DFT results

Formula  Symmetry  Case  Functional  Remark  Result
CrRuFeGe  R3m, #160  neutral missing germanium atom (VGe), 32-atom cell  r2SCAN  doubtful: the moment doesn't fit the electron count, so bands are partly filled on this k-mesh  net spin magnetization integrated over the cell 3.039 μB; maximum local spin moment 2.944 μB
K2AlH5  P4/mmm, #123  neutral interstitial copper (Cu_i), 32-atom cell  PBEsol+D3(BJ)  doubtful: the moment doesn't fit the electron count, so bands are partly filled on this k-mesh  net spin magnetization integrated over the cell 0.866 μB; maximum local spin moment 0.109 μB
wolframite-type NiMoO4  P2/c, #13  substitutional gallium impurity at the nickel site (GaNi), 1 in 4  r2SCAN  not the ground state  net spin magnetization integrated over the cell 5 μB; maximum local spin moment 1.597 μB
CuZn2P2O8  P-1, #2  substitutional gallium impurity at the zinc site (GaZn), 1 in 4  LDA+U  -  net spin magnetization integrated over the cell 1 μB; maximum local spin moment 0.407 μB
La3AgSiSe7  P63  Sb substituting for Se (site 1 of 3), 1 in 28  r2SCAN+D3(BJ)-ATM  -  net spin magnetization integrated over the cell 1 μB; maximum local spin moment 0.235 μB
hexagonal BaTiO3  -  substitutional bismuth impurity at the titanium site (BiTi) (site 1 of 2), 1 in 6  LAK  -  net spin magnetization integrated over the cell 1 μB; maximum local spin moment 0.152 μB
tetragonal HfO2  -  substitutional tungsten impurity at the hafnium site (WHf), 25% W  r2SCAN+SOC  -  net spin magnetization integrated over the cell 1.971 μB; maximum local spin moment 1.554 μB; highest atom-resolved orbital moment m_L in absolute value 0.204 μB
BaNiO3  P6_3mc, #186  substitutional arsenic impurity at the nickel site (AsNi), 1 in 6  PBEsol  -  net spin magnetization integrated over the cell 1 μB; maximum local spin moment 0.325 μB
HgMoO4  C2/c  neutral Mo-on-Hg antisite, 24-atom cell  AK13  doubtful: the moment doesn't fit the electron count, so bands are partly filled on this k-mesh  net spin magnetization integrated over the cell 2.821 μB; maximum local spin moment 2.582 μB
WMoSe2Te2  P-3m1, #164  substitutional vanadium impurity at the tungsten site, 1 in 6  rVV10  doubtful  net spin magnetization integrated over the cell 0.225 μB; maximum local spin moment 0.128 μB
CsSrF3  R-3c, #167  neutral missing fluorine atom (VF), 30-atom cell  r2SCAN  -  net spin magnetization integrated over the cell 1 μB; maximum local spin moment 0.039 μB
tetragonal zircon BiVO4  I4_1/amd, #141  substitutional cobalt impurity at the bismuth site (Co_Bi), 25% Co  rMGGAC  -  net spin magnetization integrated over the cell 0.000 μB; maximum local spin moment 0.104 μB
BaZnCl4  Pbcn, #60  neutral missing chlorine atom (VCl) (site 1 of 2), 24-atom cell  SOGGA  -  net spin magnetization integrated over the cell 1.001 μB; maximum local spin moment 0.244 μB
rock-salt PbSe  Fm-3m  Ni substituting for Pb, 1 in 16  PBEsol  -  net spin magnetization integrated over the cell 2 μB; maximum local spin moment 1.034 μB
petedunnite (CaZnSi2O6)  C2/c, #15  substitutional antimony impurity at the silicon site (SbSi), 1 in 8  PBEsol  -  net spin magnetization integrated over the cell 1 μB; maximum local spin moment 0.176 μB
TaVO5  Pnma, #62  substitutional rhenium impurity at the tantalum site (Re_Ta), 1 in 4  GAM  doubtful: the moment doesn't fit the electron count, so bands are partly filled on this k-mesh  net spin magnetization integrated over the cell 1.5 μB; maximum local spin moment 0.857 μB
SnGeO4  Cmmm, #65  substitutional arsenic impurity at the oxygen site (AsO) (next to 2 Ge and 1 Sn), 1 in 16  PBEsol  -  net spin magnetization integrated over the cell 0.969 μB; maximum local spin moment 0.410 μB
Mn2Cr3AlSe8  R-3m, #166  substitutional iodine impurity at the selenium site (ISe) (next to 3 Cr and 1 Mn), 1 in 16  vdW-DF-cx  doubtful: the moment doesn't fit the electron count, so bands are partly filled on this k-mesh  net spin magnetization integrated over the cell 38.84 μB; maximum local spin moment 4.533 μB
beta′-MoO3  -  substitutional lanthanum impurity at the molybdenum site (LaMo) (site 2 of 2), 1 in 8  PBEsol  -  net spin magnetization integrated over the cell 3 μB; maximum local spin moment 0.745 μB
Ba5Cr5O14  P-3m1, #164  substitutional arsenic impurity at the oxygen site (AsO) (2-fold site), 1 in 14  PBEsol  not the ground state  net spin magnetization integrated over the cell 11 μB; maximum local spin moment 2.352 μB
CaSiO3-walstromite  -  substitutional antimony impurity at the silicon site (SbSi) (site 1 of 3), 1 in 6  WC  -  net spin magnetization integrated over the cell 1 μB; maximum local spin moment 0.324 μB
MnB2GeO6  R-3, #148  substitutional tin impurity at the boron site (SnB), 1 in 8  PBEsol+U  doubtful: the moment doesn't fit the electron count, so bands are partly filled on this k-mesh  net spin magnetization integrated over the cell 20.11 μB; maximum local spin moment 4.663 μB
Sn3Ge8Si  P3m1, #156  substitutional arsenic impurity at the silicon site (AsSi), 1 in 4  r2SCAN  doubtful: the moment doesn't fit the electron count, so bands are partly filled on this k-mesh  net spin magnetization integrated over the cell 0.777 μB; maximum local spin moment 0.070 μB
W3MoS4Te4  -  substitutional iodine impurity at the sulfur site (IS) (site 2 of 2) in a sheet, 1 in 12  BEEF-vdW  doubtful  net spin magnetization integrated over the cell 0.492 μB; maximum local spin moment 0.129 μB
orthorhombic MgSiN2  -  substitutional nickel impurity at the silicon site (NiSi), 1 in 8  TASK  -  net spin magnetization integrated over the cell 3.992 μB; maximum local spin moment 1.944 μB
fergusonite LaNbO4  C2/c  Fe substituting for Nb, 1 in 4  vdW-DF2  -  net spin magnetization integrated over the cell 3 μB; maximum local spin moment 2.199 μB
MgFeAlO4  Imma, #74  substitutional chlorine impurity at the oxygen site (ClO) (next to 2 Al, 1 Fe and 1 Mg), 1 in 16  HSE06  -  net spin magnetization integrated over the cell 1 μB; maximum local spin moment 4.173 μB
CdGa6N2P5  Imm2  close pair  PBEsol  doubtful: the moment doesn't fit the electron count, so bands are partly filled on this k-mesh  net spin magnetization integrated over the cell 0.500 μB; maximum local spin moment 0.075 μB
BaSc2O4  I4_1/amd, #141  substitutional bromine impurity at the oxygen site (BrO), 1 in 16  mBEEF  -  net spin magnetization integrated over the cell 0.999 μB; maximum local spin moment 0.305 μB
NaCuMnSe2  Cm  neutral Mn vacancy, 30-atom cell  BEEF-vdW  doubtful: the moment doesn't fit the electron count, so bands are partly filled on this k-mesh  net spin magnetization integrated over the cell 4.449 μB; maximum local spin moment 3.940 μB
Y4FeZn3  P4/mmm, #123  substitutional gallium impurity at the zinc site (GaZn) (14-fold site), 1 in 12  r2SCAN  doubtful  net spin magnetization integrated over the cell 5.87 μB
CuAsO4  C2/c, #15  neutral copper-on-arsenic antisite (CuAs), 36-atom cell  DSH  -  net spin magnetization integrated over the cell 4 μB; maximum local spin moment 1.022 μB